{"compound": "germanium", "system": "Ti at a substitutional site, expt. lattice, Q = 0", "method": "r2SCAN", "average partial charge from Bader analysis of 4 germanium atoms 2.5 Å away from the defect center [e]": -0.35, "average partial charge from Bader analysis of 11 germanium atoms 4.0 Å away from the defect center [e]": 0.00}